Computed values

HfCu₂P₂(101̄1) (#164), 8.6 Å film by PBEsol -> surface energy 1.85 J/m2
Sr4Cu2Al3 (C2/m) by r²SCAN -> shortest distance between two atoms 2.513 Å
Ni₂Hf₂Mg, (100) film, about 7 Å thick (on the ordered crystal's own axes), with Sc for the outermost Hf by r²SCAN -> work function 3.54 eV
MgSc5Se6 (C2/m), (010) surface, 5.7 Å film by r²SCAN+D3(BJ)-ATM -> work function 2.91 eV
TaSe₂ (#166) by rVV10 -> density of states within about 0.4 eV of the Fermi level 0.515 states/eV per atom, shear modulus (Hill average) 20.33 GPa, Young's modulus (Hill average) 52.23 GPa, elastic constant C11 117.3 GPa, elastic constant C12 22.46 GPa, elastic constant C13 14.18 GPa
Mg8AuAl2 (Immm) by r²SCAN+rVV10 -> density of states within about 0.4 eV of the Fermi level 0.312 states/eV per atom
Ni₂Pd₄Ge₂Si (#38) by optB88-vdW -> density of states within about 0.4 eV of the Fermi level 0.286 states/eV per atom
Sr2CaBN3 (P4/mmm) by r²SCAN+SOC -> mean electron mass 0.33 m_e